1. rock-salt MgO(100) deposited on cubic HfN(100): r²SCAN+rVV10 (remark: an idealized interface; this method failed its lab check) relaxed-ion A/C of the interface -0.8 m²/F, excess equivalent oxide thickness Δt_eq with ions relaxed in the field -0.3 angstrom